Calculated properties

crystal	space group	theory	E_f [eV/atom]
Ag6InGa5	C2/m	r2SCAN	0.0